Simulation summary

- Na4NpO5 (I4/m), neutral Np-on-Na antisite, 30-atom cell, from the pure elements: MS-PBEl (remark: doubtful: it includes the strain energy of another functional's geometry) formation energy -0.39 eV
- Ta<sub>3</sub>AlC<sub>2</sub> MAX phase, Bi at the Al position, on 1 of 8 sublattice sites: HSE substitution energy 2.78 eV
- tetragonal RuSn<sub>2</sub> (I4/mcm, #140), Sr at the Ru position, on 1 of 8 sublattice sites: r²SCAN lattice constant a 6.508 Å, lattice constant c 5.930 Å, mean distance from the doped site to its 10 nearest neighbours 3.086 Å, change in volume per atom 6.895 %
- triclinic AuCoF<sub>6</sub> (P-1, #2), sheet, 1L: GGA-PBEsol magnetic moment 0.50 μB/atom
- tetragonal La<sub>2</sub>Rh<sub>2</sub>Pd (P4/mbm, #127): rev-vdW-DF2 (remark: doubtful: it includes the strain energy of another functional's geometry) formation energy -0.62 eV/atom
- (1 0 0) triclinic Ag<sub>3</sub>Zn<sub>4</sub>Al<sub>4</sub> surface (P-1, #2), 14.1 Å thick film: vdW-DF-cx calculated band gap 0.00 eV
- (11-20) hexagonal Ti<sub>4</sub>InGeN<sub>2</sub> surface (P-6m2, #187), 4.5 Å thick film: HSE density of states within about 0.2 eV of the Fermi level 0.436 states/eV per atom
- (1 1 0) orthorhombic Mg<sub>2</sub>Y<sub>3</sub>Au<sub>2</sub>AgIn surface (Amm2, #38), 5.8 Å thick film: r²SCAN density of states within about 0.2 eV of the Fermi level 0.800 states/eV per atom
- rhombohedral Mg<sub>2</sub>ScTi<sub>3</sub>S<sub>8</sub> (R-3m, #166), As at the S position (next to 1 Mg and 3 Ti), on 1 of 16 sublattice sites: r²SCAN (remark: doubtful: the average over energy may be far from the value at the Fermi level itself, and can even change the other way) density of states within about 0.4 eV of the Fermi level 0.638 states/eV per atom
- triclinic Li<sub>4</sub>H<sub>16</sub>AsP<sub>3</sub>C<sub>4</sub>O<sub>12</sub> (P1, #1): M06 calculated band gap 7.64 eV
- (0 1 0) monoclinic BeZnS<sub>2</sub> surface (Cm, #8), 7.2 Å thick film: BEEF-vdW ionization potential 6.61 eV
- orthorhombic Ca<sub>2</sub>Pd<sub>3</sub>AgSb<sub>4</sub> (C222, #21), Co at the Pd position (5-fold site), on 1 of 9 sublattice sites: r²SCAN density of states within about 0.4 eV of the Fermi level 0.388 states/eV per atom
- tetragonal Ba<sub>2</sub>La<sub>4</sub>As<sub>3</sub>N<sub>2</sub> (I4/mmm, #139): r²SCAN lattice constant a 4.917 Å, lattice constant c 25.84 Å, density 5.757 g/cm³, mean distance to the nearest neighbour 2.734 Å, shortest distance between two atoms 2.488 Å
- Co<sub>2</sub>PtAl<sub>3</sub>, (110) film, thickness: approx. 8 Å, indexing: ordered cell: GGA-PBEsol lattice constant a 3.956 Å, lattice constant b 9.414 Å, mean distance to the nearest neighbour 2.465 Å, height between the outermost atoms 6.220 Å
- orthorhombic RhNi<sub>5</sub>In<sub>3</sub>Sn<sub>3</sub> (Pmm2, #25), Ga at the Sn position (next to 3 In, 4 Ni and 2 Rh), on 1 of 6 sublattice sites: HISS density of states within about 0.4 eV of the Fermi level 0.315 states/eV per atom
- monoclinic Cd<sub>3</sub>Sn<sub>2</sub>PbAs<sub>3</sub>Sb<sub>3</sub> (Cm, #8): rev-vdW-DF2 (remark: doubtful: it includes the strain energy of another functional's geometry) formation energy 0.02 eV/atom
- tetragonal Ca<sub>2</sub>Cu<sub>4</sub>Zn<sub>3</sub>Al (P-4m2, #115), neutral Al-on-Cu antisite (site 3 of 3), 30-atom cell, chemical potentials of the pure elements: r²SCAN formation energy 0.09 eV
- TiS (P-6m2), Br substituting for S, 1 in 18: r²SCAN+rVV10 substitution energy 2.28 eV
- tetragonal HfTiCu<sub>3</sub> (P4/nmm, #129), Zr at the Hf position, on 1 of 8 sublattice sites: PET-OMAD-S (machine-learned potential) substitution energy 0.02 eV
- tetragonal Ta<sub>2</sub>Ge (I4/mcm, #140): GGA-PBEsol density of states within about 0.2 eV of the Fermi level 0.585 states/eV per atom
- tetragonal HfCoAl<sub>2</sub> (P4/mmm, #123), Zr at the Hf position, on 1 of 8 sublattice sites: GGA-PBEsol (remark: doubtful) spin polarisation near the Fermi level -1.08 %, net spin moment of the cell 2.23 μB
- trigonal KGaPH (P3m1, #156): GGA-PBEsol shear modulus (Hill average) 26.34 GPa, Young's modulus (Hill average) 64.45 GPa, elastic constant C11 106.0 GPa, elastic constant C12 28.31 GPa
- trigonal InAl<sub>2</sub>NAs<sub>2</sub> (P3m1, #156): PET-OMat-S (machine-learned potential) lowest optical phonon at the zone centre (negative if imaginary) 53.04 cm⁻¹
- MgTl2SiTeSe3 (Cm): r²SCAN transverse speed of sound in a polycrystal 1.334 km/s, elastic Debye temperature 144.8 K